Q: What does PET-OMat-S (machine-learned potential) give for the (001) surface of MnPd10 (C2/m) (5.9 Å film)?
A: The surface energy σ is 1.60 J m⁻².